Calculations on Ni3 O8 Zn2 (P6_3mc) with r2SCAN+U yield an in-plane electron effective mass m*ab of 1.2 m₀ and an electron effective mass along [001] of 1.2 m₀.
Calculations on Ga6 Rh1 (C2/c) with r2SCAN yield a density of states at the Fermi level of 0.32 per eV per atom.
With r2SCAN, we obtain for LaAcNpN4 (I4mm) an n-type DOS effective mass of 1.2 m₀, a NC (300 K) of 3.4e+19 cm⁻³, a separation between the lowest conduction band and the next one of the same spin of 0.04 eV, a hole effective mass mh* of 1.6 m₀, a density-of-states mass md* for holes of 2.0 m₀ and a valence band effective density of states Nv at 300 K of 6.9e+19 cm⁻³.
Calculations on Co1 Ir1 Sc1 Si2 (I-4m2) with r2SCAN (remark: metallic, and in good metals electrons carry most of the heat) yield a Pugh ratio (K/G) of 1.87, a longitudinal wave velocity of 6.26 km/s, a transverse speed of sound of 3.50 km/s, an average speed of sound of 3.89 km/s, a ΘD of 474 K and a κ_min of 1.2 W m⁻¹ K⁻¹.
With r2SCAN, we obtain for Cr1 V7 (I4/mmm) an absorptive part of the interband relative permittivity at 0.5 eV of 82, an absorptive part of the interband relative permittivity at 0.75 eV of 22, an absorptive part of the interband relative permittivity at 1 eV of 14, an absorptive part of the interband relative permittivity at 1.25 eV of 14, an absorptive part of the interband relative permittivity at 1.5 eV of 17 and an absorptive part of the interband relative permittivity at 2 eV of 23.
Calculations on Ba2OBrF (P3m1) with r2SCAN+rVV10 yield a me* of 0.46 m₀.
Calculations on C14H11NO3 (P2_1) with r2SCAN+rVV10 shifted to the HSE06 gap yield a direct absorption edge (α = 1 μm⁻¹) of 3.63 eV, a calculated energy difference ΔE (absorption onset minus band gap) of 0.02 eV, a direct absorption edge (α = 10 μm⁻¹) of 3.90 eV, a direct optical absorption coefficient α at λ = 589 nm of 0.00 per μm and an ideal solar cell efficiency for a 0.5 μm thick absorber with direct absorption only of 0.8 %.
With r2SCAN+rVV10, we obtain for Cu2 Mn1 Sn1 Te4 (I-42m) a shear modulus μ of 19.3 GPa, a modulus of elasticity of 51.5 GPa, a Poisson's ratio (μ) of 0.33, a density ρ of 5.83 g/cm3, a bulk modulus B of 51.1 GPa and an elastic anisotropy index Aᵁ of 0.75.